{"formula": "Al2NP", "sg": "Cm", "case": "-3% uniaxial strain along [100], other dimensions held", "xc": "TM", "calculated E_gap [eV]": 0.20}
{"formula": "Mo4S3SeTe4", "sg": "P3m1", "case": "-0.8% biaxial strain in the (0001) plane", "xc": "SCAN", "calculated E_gap [eV]": 0.00}
{"formula": "BaFe2C2", "sg": "I4/mmm", "case": "+3% biaxial strain in the (001) plane, other dimensions held", "xc": "HSE06", "calculated E_gap [eV]": 0.00}
{"formula": "Mg3Si2", "sg": "P4/mbm", "xc": "HISS", "calculated E_gap [eV]": 0.00}
{"formula": "CuPbF6", "sg": "R-3", "xc": "PBEsol+DMFT", "calculated E_gap [eV]": 2.76}
{"formula": "ZrGe", "sg": "Cmcm", "xc": "SCAN", "calculated E_gap [eV]": 0.00, "lab value": "ZrGe (Pnma): band gap = 0 eV (metallic, no gap)"}
{"formula": "Fe7Ni", "sg": "Im-3m", "xc": "HSE06", "calculated E_gap [eV]": 0.00}
{"formula": "YMoSi", "sg": "P4/nmm", "xc": "r2SCAN+rVV10", "calculated E_gap [eV]": 0.00}
{"formula": "AlPS3Se", "sg": "P1", "case": "+0.8% biaxial strain in the (001) plane", "xc": "HSE06", "calculated E_gap [eV]": 3.06}
{"formula": "Rb2HfBr6", "sg": "Fm-3m", "xc": "rSCAN", "calculated E_gap [eV]": 3.63}
{"formula": "Hf4IrAu", "sg": "P4/mmm", "case": "+1% uniaxial strain along [001]", "xc": "HSE06", "calculated E_gap [eV]": 0.00}
{"formula": "Hf3Ni2Cu", "sg": "P4/mmm", "xc": "r2SCAN", "calculated E_gap [eV]": 0.00}
{"formula": "Ta2VRh", "sg": "P4/mmm", "xc": "HSE06", "calculated E_gap [eV]": 0.00}
{"formula": "AsSCl", "sg": "P2_1/m", "xc": "HSE06+D3(BJ)", "calculated E_gap [eV]": 1.73}
{"formula": "Mg2Zn2S3Te", "sg": "Amm2", "xc": "LDA", "calculated E_gap [eV]": 1.08}
{"formula": "Y2FeZnC", "sg": "P4/mmm", "case": "+3.6% uniaxial strain along [110], other dimensions held", "xc": "HSE12s", "calculated E_gap [eV]": 0.00}
{"formula": "AgHgAsO4", "sg": "I-4", "xc": "PBEsol", "calculated E_gap [eV]": 0.00}
{"formula": "Cs2MnF5", "sg": "P4/mmm", "xc": "r2SCAN+rVV10", "calculated E_gap [eV]": 1.74}
{"formula": "AlBNP", "sg": "Pmc21", "case": "+1% biaxial strain in the (001) plane", "xc": "HSE06", "calculated E_gap [eV]": 1.61}
{"formula": "CaWO4", "sg": "I4_1/amd", "xc": "HSE06", "calculated E_gap [eV]": 5.93}
{"formula": "TiMoS3Se", "sg": "P3m1", "case": "+1.5% uniaxial strain along [11-20]", "xc": "HSE06+D3(BJ)", "calculated E_gap [eV]": 0.00}
{"formula": "Ta8Au", "sg": "I4/mmm", "xc": "LDA (VWN)", "calculated E_gap [eV]": 0.00}
{"formula": "MgCdZn4O6", "sg": "P3m1", "xc": "HSE06", "calculated E_gap [eV]": 1.81}
{"formula": "TiPt2Ag", "sg": "I4/mmm", "xc": "HSE06", "calculated E_gap [eV]": 0.00}
{"formula": "ZrO2", "sg": "P4_2/nmc", "case": "+1.5% shear strain between [100] and [001]", "xc": "LDA", "calculated E_gap [eV]": 3.82, "lab value": "unstrained ZrO2 (tetragonal, P42/nmc): band gap = 5.8 eV"}
{"formula": "ZrTaSi", "sg": "P-62m", "case": "on the lattice of ZrMoSi", "xc": "r2SCAN", "calculated E_gap [eV]": 0.00}
{"formula": "SrP", "sg": "C2/m", "xc": "mTASK", "calculated E_gap [eV]": 1.00}
{"formula": "LaAl2Si2", "sg": "P-3m1", "case": "on the lattice of MgAl2Si2", "xc": "LDA", "calculated E_gap [eV]": 0.00}
{"formula": "Au3VSe4", "sg": "P-43m", "xc": "HSE06", "calculated E_gap [eV]": 1.25}
{"formula": "ordered Sr0.75Ca0.25Se2", "sg": "P2", "case": "+1.6% uniaxial strain along [001]", "xc": "optB88-vdW", "calculated E_gap [eV]": 0.63}
{"formula": "AgInC4N4", "sg": "P-43m", "xc": "LDA", "calculated E_gap [eV]": 4.01}
{"formula": "Nb2TiAu2", "sg": "I4/mmm", "case": "on the lattice of Nb2VAu2", "xc": "HSE06", "calculated E_gap [eV]": 0.00}